DFT results

Crystal	System	Method	Volume per atom [Å³/atom]
CuPt-ordered GaP₀.₅As₀.₅	uniaxial strain ε = +3% along [0001]	PBE	22.7